Computed values

| crystal | space group | functional | result |
|---|---|---|---|
| ZrPdAgZn | F-43m, No. 216 | r2SCAN | C_abs/V of a small sphere in water (400–700 nm) 18 μm²/μm³; C_abs/V of a small sphere in water (700–1350 nm) 8.6 μm²/μm³ |
| NiPdAlF₆ | C2/c, No. 15 | r2SCAN+U | Ni 3d orbital occupancy per atom 8.2; normalized first moment of the occupied Ni 3d projected density of states about the VBM -4.73 eV; Pd 4d orbital occupancy per atom 9.0; normalized first moment of the occupied Pd 4d projected density of states about the VBM -0.99 eV; Al 3p orbital occupancy per atom 0.5; normalized first moment of the occupied Al 3p projected density of states about the VBM -7.56 eV |
| C₃₀H₂₈S₂ | P-1, No. 2 | HSE06 | calculated direct band gap 3.45 eV; bandgap calculated with spin–orbit coupling (SOC) 3.45 eV |
| Li₂SrOsCl₈ | P-1, No. 2 | HSE06 | calculated direct band gap 1.94 eV |
| K₂Mg(H₂P₂O₇)₂·2H₂O | P-1, No. 2 | r2SCAN | elastic stiffness constant C24 4.2 GPa; elastic stiffness constant C25 3.5 GPa; elastic stiffness constant C26 0.0 GPa; elastic stiffness constant C34 6.3 GPa; elastic stiffness constant C35 4.9 GPa; elastic stiffness constant C36 0.3 GPa |
| Fe₄Ti₂O₉ | P-1, No. 2 | r2SCAN+U | effective mass of electrons at an angle of 27° to the crystallographic b axis 26 m₀; effective electron mass at 12° to the [011] direction 40 m₀; effective mass of conduction electrons along a direction inclined 11° to the reciprocal lattice vector a* 45 m₀ |
| BiAlS3 | P21/c | r2SCAN+rVV10 shifted to the HSE06 gap | n(589 nm, E ⊥ ab) 2.81; refractive index for 589 nm light polarised parallel to the b-axis 2.97; n_a(589 nm) 3.14 |
| TiZnGa₂ | P4/mmm, No. 123 | r2SCAN | ħω_p 5.36 eV; root mean square (RMS) electron velocity on the Fermi surface 7.86 ×10⁵ m/s; resistivity–mean free path product (ρλ) 14.3 ×10⁻¹⁶ Ω m²; lowest free-carrier plasma energy 5.26 eV; maximum Drude plasma frequency 5.55 eV; electrical resistivity times electron mean free path (ρ·λ) for transport along the best axis 13.8 ×10⁻¹⁶ Ω m² |